DFT results

Q: What does r²SCAN give for CrCa2N3 [C2/c, monoclinic]?
A: The bulk elastic modulus is 99 GPa.

Q: What does RPBE give for In2PtPd [Fm-3m, cubic] (compare: mixture)?
A: The V_0 (RPBE) is 18.63 Å^3/atom and the RPBE formation energy is -0.431 eV per atom.